Calculated properties

ZnSnWO6 [P-31c]
functional: r2SCAN meta-GGA
cell volume per atom: 11.2 Å³ per atom

MgNi4Sn [F-43m]
functional: r2SCAN meta-GGA
cell volume per atom: 13.1 Å³ per atom

Rb₂CeCl₈ [#12]
functional: r²SCAN+rVV10
cell volume per atom: 32.3 Å³ per atom

C₁₂H₁₂Cl₂N₂Pt [#15]
functional: r²SCAN+rVV10
cell volume per atom: 10.3 Å³ per atom

Rb₂NaCuBr₅ [#36]
functional: r²SCAN+U+rVV10
cell volume per atom: 32.4 Å³ per atom

FeTc₃O₁₂ [#161]
functional: r2SCAN meta-GGA
cell volume per atom: 18.0 Å³ per atom

ZrRuRhAl [#216]
functional: r2SCAN meta-GGA
cell volume per atom: 15.4 Å³ per atom

Ca₂GaBi₂ [#36]
functional: r²SCAN+rVV10
cell volume per atom: 29.7 Å³ per atom